Simulation summary

YZrNi4Al2 [P-6m2] was studied in PBEsol, where its intrinsic resistivity at 300 K equals 23.3 μΩ·cm.

Within r2SCAN, CN2V6 [P312] (cell parameters taken from Ta6CN2) (remark: doubtful) is found to have an intrinsic resistivity at 300 K of 195.9 μΩ·cm.

MAX-phase CGaV2 was studied in r2SCAN, where its intrinsic resistivity at 300 K equals 22.0 μΩ·cm.

Within r2SCAN, CaMgAuAl [Cmc21] is found to have an intrinsic resistivity at 300 K of 17.0 μΩ·cm.